Computed values

[r2SCAN+rVV10//rev-vdW-DF2] the reaction MoO2(acac)2* → MoO(acac)2* + O* on Mo(110) precovered with 14.3 Zn per nm², 1.75 nm² cell, acac: acetylacetonate (remark: the same calculation in rev-vdW-DF2 missed its lab check on clean surfaces' barriers; it binds differently on the clean surface): E_TS(covered) − E_TS(clean), both relative to the gas phase = 5.41 eV
[RPBE//rev-vdW-DF2] CH₃OH(a) → CH₃O(a) + H(a) on Ru(0001) precovered with 2.9 trimethylenemethane/nm², 1.02 nm² cell, tmm: trimethylenemethane (remark: it binds differently on the clean surface): E_TS(covered) − E_TS(clean), both relative to the gas phase = 1.06 eV